Computed values

The (110) surface of cubic AlNiMoTa (F-43m, no. 216) (4.3 Å film) was studied in HISS, where its workfunction equals 4.4 eV. Within DFT (PBEsol), a (100) surface slab of ScTe4 (about 13 Å thick, with Se for the outermost Te) is found to have a workfunction of 5.3 eV. Within hybrid DFT (HSE06), I_S (site 2 of 3) in rhombohedral Cd5S3Te2 (R3m, no. 160) (1 in 12) is found to have a theoretical widest band gap in the vicinity of the Fermi level of 0.485 eV and a theoretical highest occupied to lowest unoccupied eigenvalue gap of 0.000 eV. Experimentally, CdS0.6Te0.4 (alloy) has an optical gap of 1.54 eV (film, direct allowed transition, Tauc plot). Within rVV10, a freestanding sheet of monoclinic VHf2S4Te2 (C2/m, no. 12) (2 layers) is found to have a cleavage energy of 0.3 J m⁻². Within DFT (PBEsol), the (101) surface of TbCuSb2 (P4/nmm) (7.8 Å film) is found to have a workfunction of 4.5 eV. Within hybrid DFT (HSE06), O_C in hexagonal Nb4C2SiGe (P-6m2, no. 187) (1 in 8) is found to have a substitution energy E_sub of -0.9 eV. Within DFT-LDA, neutral v_As (next to 4 Ga) in orthorhombic Ga5In3As8 (Fmm2, no. 42) (32-atom cell, from the pure elements) (remark: doubtful: it includes the strain energy of another functional's geometry) is found to have a formation energy E_f of 3.2 eV. Within PET-OMAD-S (machine-learned potential), tetragonal Cd5SSe4 (I-4, no. 82) is found to have a formation energy from the elements of -0.6 eV/atom.